First-principles data

With LDA, we obtain for a neutral Al vacancy (site 1 of 6) in Al6PAs3Sb2 (Pmm2) (24-atom cell) a calculated largest gap near EF of 0.739 eV and a calculated gap between the highest occupied and lowest unoccupied levels of 0.000 eV.